Calculated properties

[r2SCAN] InAlP2 (P-4m2) with Be on 3.12% of the Al sites (3.4×10²⁰ cm⁻³), ordered alloy, periodic array of neutral dopants, at the undoped r2SCAN lattice, no spin-orbit coupling (remark: the same calculation in HSE06 missed its lab check): optical mass for E ∥ c in the rigid-band model of the undoped crystal at matched hole density = 0.715 m₀, optical effective mass perpendicular to the c axis of the undoped host in the rigid-band approximation at the same hole concentration = 0.541 m₀
[ωB97M-V/SMD//B3LYP-D4] the aqueous cleavage of the Ga-O bond of Ga(OH)2(H2O)-OZn(OH)(H2O)2 (a cluster model of an oxide of In, Ga, Zn or Sn, such as IGZO or ITO) by acid hydrolysis with H3O⁺, 3 further explicit waters, etchant at 1 mol/L, hydrolysis (remark: this method missed its lab check; includes the metal's uptake of water; the metal may hold too few waters; forms with a further bridge, which can be much lower, were left out): Gibbs free energy of the reactant complex relative to the separated reactants at 25 °C = -59.4 kJ/mol, Gibbs energy of the transition state relative to the separated reactants (Ga-O forming, Ga-O breaking and H transfer, 25 °C) = 7.1 kJ/mol, relative free energy of the product complex (PC) at 25 °C, with the sum of the isolated reactants set to zero = -47.1 kJ/mol
[rev-vdW-DF2] NH2NH* on N(CH3)2-precovered Mo(110), 2.7 N(CH3)2 nm⁻², surface cell area 1.12 nm²: shortest N–Mo bond length between adsorbate and surface = 2.15 Å, N–H bond length in the adsorbate = 1.03 Å, r(N–N) within the adsorbate = 1.46 Å
[r2SCAN] m-hafnia, pair made of substitutional tungsten on the hafnium site and substitutional lanthanum on the hafnium site, charge +1, atom: O with 1 W at 1.86 Å, 1 Hf at 2.23 Å and 1 La at 2.48 Å, 1.9 Å from the defect: ground-state Bader charge of O = -1.13 e, Bader charge difference Δq of O (defective minus pristine crystal) = 0.16 e
[harmonic transition-state theory on r²SCAN+rVV10//rev-vdW-DF2] NH3(ads) → NH2(ads) + H(ads) on Ru(0001) with 1.3 nm⁻² of preadsorbed hexafluoroacetylacetonate, 1.59 nm² cell, hfac: hexafluoroacetylacetonate (remark: the same calculation in rev-vdW-DF2 missed its lab check on clean surfaces' barriers): decadic logarithm of the forward rate coefficient in s⁻¹ at 200 °C = -1.6, decadic logarithm of the forward rate coefficient in s⁻¹ at 300 °C = 1.1, decadic logarithm of the forward rate coefficient in s⁻¹ at 400 °C = 3.0, log₁₀(k_−1/s⁻¹), reverse step, per site with θ = 1 for each reacting adsorbate, T = 300 °C = 1.4
[transition-state theory on RPBE//r²SCAN+rVV10] hydroxylated α-cristobalite SiO2(101) with 4.9 single silanols per nm², reaction O-Ni(dmap)* + H2O → O-Ni(OH)* + Hdmap (co-reactant's ligand exchange; following O-H* + Ni(dmap)2 → O-Ni(dmap)* + Hdmap; the grafted Ni is bonded to one O of the surface; dmap = 1-dimethylamino-2-propoxo), 1.63 nm² surface cell (remark: r2SCAN+rVV10 missed its lab check on barriers; a higher saddle may lie on the way; the products lie above the transition state; the reference surface isn't in its lowest form; the reference surface relaxed to a lower form): common logarithm of the barrier-crossing frequency per free site, in s⁻¹, from the gas at 1 Torr and 100 °C = -2.3, common logarithm of the barrier-crossing frequency per free site, in s⁻¹, from the gas at 1 Torr and 200 °C = -1.4, common logarithm of the barrier-crossing frequency per free site, in s⁻¹, from the gas at 1 Torr and 300 °C = -0.9, common logarithm of the barrier-crossing frequency per free site, in s⁻¹, from the gas at 1 Torr and 400 °C = -0.5, common logarithm of the rate constant in s⁻¹ for the adsorbed reactant to cross the barrier at 100 °C = 5.2, common logarithm of the rate constant in s⁻¹ for the adsorbed reactant to cross the barrier at 200 °C = 6.8
[r2SCAN] amorphous gallium-zinc oxide (1:1 Ga:Zn), O atom (bonded to 2 Ga and 1 Zn; 2.69 Å from the defect) at interstitial H (charge +1; as a hydroxyl; nearest metals Zn at 2.2 Å, Ga at 2.3 Å, Zn at 2.4 Å, Zn at 2.6 Å and Ga at 2.6 Å) (remark: not checked against measurements; a learned potential made the glass; without the cell's charged background, about 0.2 eV higher per unit of positive charge; with the core hole its sign may differ): initial-state chemical shift of the O 1s binding energy from its mean in the defect-free film = -0.24 eV, ΔEB(O 1s, initial state) with respect to the same site in the defect-free cell = -0.05 eV
[r2SCAN] WO3 (P21/c), Au on W's site (remark: this charge state isn't settled): Q_Bader(Au), q = +1 = 1.43 e
[PW6B95-D3(BJ)//ωB97X-D3(BJ)] insertion reaction TiF4 + SiHCl → Ti(SiHClF)F3 in the gas phase (remark: the same calculation in ωB97M-V missed its lab check on transition metals' reaction enthalpies): ΔH of reaction at 298 K = -125.6 kJ/mol
[HSE06] wurtzite gallium nitride (P63mc), pair made of substitutional sulfur on the nitrogen site and substitutional lithium on the gallium site, charge +1, spin 1, about Cs symmetry, nucleus: S with 3 Ga at 2.26 to 2.29 Å and 1 Li at 2.29 Å, part of the defect, 3.13 Å from the atom with the most spin (remark: the isotropic part lacks core polarization): smallest-magnitude principal value of the ³³S hyperfine tensor = 11.6 MHz, intermediate-magnitude principal value of the ³³S hyperfine tensor = 14.6 MHz, ³³S principal hyperfine coupling constant of largest magnitude = 22.1 MHz
[transition-state theory with Eckart tunneling on ωB97M-V//ωB97X-D3(BJ)] gas-phase proton-transfer reaction Sn(CH3)4 + HBr → Sn(CH3)3Br + CH4 (remark: this method missed its lab check on rates): log10 k_HPL at 100 °C (k in cm³/molecule/s) = -23.7, log10 k_HPL at 200 °C (k in cm³/molecule/s) = -21.4, log10 k_HPL at 300 °C (k in cm³/molecule/s) = -19.9, log10 k_HPL at 400 °C (k in cm³/molecule/s) = -18.8
[PW6B95-D3(BJ)//ωB97X-D3(BJ)] gas-phase adduct of W(NH2)3Cl3 with NH3 preceding protonolysis to W(NH2)4Cl2 and HCl, singlet state (remark: not checked against measurements): enthalpy change from the free reactants at 298 K = -29.7 kJ/mol
[rev-vdW-DF2] β-Si3N4(0001) with NH2 and NH coverages of 6.0 and 6.0 nm⁻², band of the antisymmetric Si-N stretch of N bonded to Hf and two Si (one mode per cell) at the reacting site before the step N-H* + N-HfCl3* → (N)2HfCl2* + HCl (earlier: HfCl4 binds at N-H and loses Cl as HCl), cell area 1.5 nm² (remark: such values missed their lab check in r2SCAN+rVV10): harmonic vibrational frequency = 1014 cm⁻¹
[r²SCAN on r²SCAN+rVV10 geometries] bare Ge(100) in the p(2×2) buckled-dimer reconstruction, surface Ge atom (bonded to 3 Ge, and to C of the adsorbate; 0.4 Å below the adsorbate-free surface's top heavy atom; one of 2 alike) beside the adsorbed product of the step InMe2* → InMe* + Me* (earlier: InMe3 dissociates at its bond to Me), surface coverage 0.78 nm⁻² (remark: the product may have lower forms): Bader charge on Ge in the ground state = 0.39 e, Bader charge of Ge with the core hole (hole charge included) = 0.07 e, range of initial-state Ge 3d5/2 core-level shifts among like atoms (max − min) = 0.16 eV
[ωB97M-V/SMD//B3LYP-D4] aqueous YF2(H2O)-OY(OH)2(H2O) + HF2⁻ reaction (Y–O cleavage, Y2O3 cluster model), plus 3 explicit H2O, etchant conc. 1 M, route beginning with attachment of the incoming group to the metal (remark: this method missed its lab check; another path, with a much lower barrier, may be taken instead; the metal has fewer neighbors than in many solids, so may react far more easily than its film; the metal may hold too few waters; ωB97M-V's barriers on metals are below measured ones; forms with a further bridge, which can be much lower, were left out): effective activation Gibbs energy at 25 °C (maximum rise above the lowest preceding minimum, reactants included) = 28.6 kJ/mol, log10 of the Eyring rate constant per bond (s⁻¹) at 25 °C and 1 M etchant = 7.8
[HSE06-D3(BJ) on r²SCAN+rVV10 geometries] one Ne atom on free-standing monolayer 1H-MoS2 with a vacancy of one Mo and three of its S neighbours (cut from the upper face) (remark: r2SCAN+rVV10 missed its lab check on the few such cases measured; the defect has reconstructed, with an atom moved to another site; partly strain, at r2SCAN+rVV10's lattice constant): saddle-point energy for passage through the sheet, referenced to the gas phase = 2.48 eV, energy barrier for transmission through the membrane from the physisorbed state on the upper side = 2.55 eV
[DD-PBE0 on HSE06 geometries] rutile titanium dioxide (P42/mnm), substitutional iridium on the titanium site, charge 0, spin 1/2, about C2h symmetry, nucleus: Ti with 6 O at 1.92 to 1.99 Å, 3.59 Å from the atom with the most spin, mean of 4 alike (remark: not checked against measurements): e²qQ/h of ⁴⁷Ti = -17.4 MHz
[r²SCAN+rVV10] freestanding (010)-oriented Hf0.5Zr0.5O2 thin film 6 cation layers thick, cut from the ferroelectric orthorhombic Pca2_1 phase, polar axis c, Hf and Zr in alternate planes, 2×1 cell, bare, doped with 1 La for Hf and 1 interstitial H per 53 Å² cell, dopants in the second cation layer (remark: not checked against measurements): average ECN of La = 6.6, average length of the bonds formed by lanthanum = 2.428 Å, average Bader charge of La = 2.17 e, minimum separation d_min between lanthanum and hydrogen atoms = 3.05 Å, mean per-bond change in bond vector at large distances from the dopants = 0.02 Å
[B3LYP-D4/C-PCM] third intermediate in the aqueous cleavage of the Si-O bond of Si(OSiH3)2(OH)-OH (a cluster model of SiO2) by F⁻ with NH4⁺, 3 further explicit waters, etchant at 1 mol/L, its parts already together, associative path; at this point: adduct: silicon–oxygen separation along the bond to the leaving group = 1.936 Å, Si–F bond distance (new bond) = 1.709 Å, angle between the newly bound group and the leaving group at the reaction center = 178 °
[transition-state theory on PBEsol with r²SCAN+rVV10's prefactor] a single Na adatom on bare InP(110) (remark: the same calculation in r2SCAN+rVV10 missed its lab check on barriers): Γ_hop per path in the second easiest direction at 25 °C = 330 s⁻¹, Γ_hop per path in the second easiest direction at 100 °C = 34000 s⁻¹, Γ_hop per path in the second easiest direction at 250 °C = 6.6e+06 s⁻¹, Γ_hop per path in the second easiest direction at 400 °C = 1.2e+08 s⁻¹
[LAK ΔSCF on r²SCAN geometries] non-crystalline In–Ga–Zn oxide with [In]:[Ga]:[Zn] = 1:3:6, Ga atom (with a share of the trapped electrons; neighbours O at 1.92, 1.93 and 1.94 Å; nearest metal Zn at 2.41 Å; 3.89 Å from the defect) at an O vacancy holding one H (charge -1; as H on metal; the missing O was bonded to 1 Ga and 3 Zn; nearest metals Ga at 1.8 Å, Zn at 2.0 Å, Zn at 2.0 Å, Zn at 2.6 Å and In at 3.3 Å) (remark: not checked against measurements; a learned potential made the glass; it may ionize in a larger cell; metals trap two of the electrons, and in HSE06 such forms are almost never as stable as charge +1; without the cell's charged background, about 0.2 eV higher per unit of positive charge): ΔBE(Ga 2p) relative to the Ga mean in the defect-free film = -0.90 eV
[r2SCAN] Mo2C (Pbcn), Cd migration by the vacancy mechanism, on Mo's site, paired with a vacancy of Mo, axes a < c < b: Bader charge on Cd at the saddle point = 0.43 e, magnetic moment of Cd at the transition state = 0 μB, saddle-point relaxation volume = -3.3 Å³, minimum Cd-C distance at the transition state = 2.28 Å, minimum Cd-Mo distance at the transition state = 2.85 Å
[optB86b-vdW on r²SCAN geometries] cubic titanium nitride (Fm-3m), vacancy-mediated iridium diffusion, Ti-site substitutional–vacancy pair, vacancy also on the Ti site (remark: not checked against measurements): solute–vacancy binding enthalpy at 0 K (positive when the pair is bound) = 0.39 eV
[binary-encounter-Bethe (BEB) theory on G0W0 levels//ωB97X-D3(BJ)] gaseous IrH2, name: iridium dihydride (remark: not checked against measurements): σ_max (total electron-impact ionization) = 8.93 Å², electron energy at the peak of the ionisation cross section = 64 eV
[LDA on rescaled PBEsol geometries] WSi2, step along [1-10] on the (110) surface, C11b structure, unreconstructed, one layer high (remark: the same calculation in r2SCAN+rVV10 missed its lab check; not converged with the slab's thickness or the k-mesh; the unreconstructed terrace may be unstable against steps): isolated-step energy per unit length (extrapolated from terrace widths of 7.8 to 15.6 Å) = -14.1 meV/Å
[HSE06 on r²SCAN+rVV10 geometries] α-PbO2-type TiO2 supercell (16 formula units) containing 1 La_Ti and 1 Cl_O substitutional defects, lowest-energy configuration found, zero stress (remark: the same calculation in r2SCAN+rVV10 missed its lab check; the rutile cell can't hold a distortion that may lower it; the α-PbO2-type cell is partly reconstructed; these methods wrongly put other TiO2 phases below rutile; the α-PbO2-type cell's phonons weren't tested): E − E_rutile = -15.4 meV per formula unit
[r²SCAN+rVV10] polar orthorhombic Hf0.5Zr0.5O2 (space group 29) with cation-site Ba at 3.12% and compensating O vacancies on 1.56% of the O sublattice, polar-phase (111) in-plane lattice, ε∥ = -1%, this phase in its lowest-energy epitaxial orientation, single quasirandom Zr16Hf15BaO63 supercell (remark: not checked against measurements): shortest pseudocubic lattice parameter = 5.025 Å, intermediate-length cell edge in the pseudocubic setting = 5.069 Å, pseudocubic long-axis length = 5.247 Å
[r2SCAN] (110) cubic strontium oxide surface (Fm-3m), 16.4 Å thick slab, stepped cut, 5.16 × 7.30 Å surface cell, topmost Sr atom: Bader charge = 1.54 e, d_min(Sr-O) = 2.407 Å
[HSE06 on r²SCAN geometries] cubic gallium phosphide (F-43m), Zn interstitial at the Ga-core 30° Shockley partial dislocation, Burgers vector 1/6⟨112⟩, line along ⟨110⟩, glide plane (111), core structure: glide set, with its core atoms paired along the line, one defect per 15.4 Å of line (remark: not checked against measurements): lowest-formation-energy charge state in the dislocation core, EF at midgap = 0.00 e, most stable charge state in the bulk with the Fermi level at mid-gap = 2 e, core-site defect level (+2/0) above bulk Ev = 1.10 eV, (+2/0) transition level above the bulk valence band maximum for the defect in bulk material = 1.26 eV
[r2SCAN] sapphire (aluminum oxide), pair made of a copper interstitial defect and substitutional nitrogen on the oxygen site, charge state 0: Q_Al (Bader, single atom at r = 2.9 Å from the defect centre) = 2.50 e, Q_O (Bader, single atom at r = 3.0 Å from the defect centre) = -1.69 e, Q_O (Bader, single atom at r = 3.1 Å from the defect centre) = -1.65 e, Q_O (Bader, single atom at r = 3.3 Å from the defect centre) = -1.68 e, Q_O (Bader, single atom at r = 4.4 Å from the defect centre) = -1.68 e, Q_Al (Bader, single atom at r = 5.4 Å from the defect centre) = 2.52 e
[HSE06] interstitial O near the interface of Al2O3 on GaN(0001), 3.2 Å into the GaN from interface 1, the Ga face, (0001), of GaN against Al2O3, bonded to 4 Ga at charge +2, bonded to 2 Ga + 1 N at charge 0 (remark: one site in one model): M_tot (spin) for charge state 0 = 0.00 μB, nearest-neighbor distance of the O atom, to N, charge state 0 = 1.431 Å, atomic charge of O in the intrinsic atomic orbital basis, charge state 0 = -0.50 e
[TASK] substitutional aluminum on the silicon site in the vicinity of the polar-face 4H-SiC/SiO2 interface, 1.3 Å into the amorphous SiO2 from interface 2, the C face, (000-1), of 4H-SiC against SiO2, at a site bonded to 1 C + 3 O (remark: one site in one model; shallow levels aren't counted): equilibrium defect charge at EF − EV = 0, referenced to the 4H-SiC valence band = 0.00 e, stable charge state at the CBM of 4H-SiC = -1 e